* clean tungsten (110) surface, reaction Hf(NMe2)4 → C8H23HfN4* + H* (by C-H scission; Hf(NMe2)4 = tetrakis(dimethylamido)hafnium) at a full inhibitor layer of butyl(dimethylamino)dimethylsilane (bound by SiMe2(nBu)(NMe2) → SiC8H20N* + ½ H2; 2.0 per nm²), cell footprint 1.48 nm²: r2SCAN+rVV10 (remark: an unconfirmed saddle; the inhibitors move aside, over an unknown barrier) Bader charge of the reacting W atom at the transition state 0.22 e, Bader charge of the reacting C atom at the transition state 0.25 e, Bader charge of the reacting H atom at the transition state -0.23 e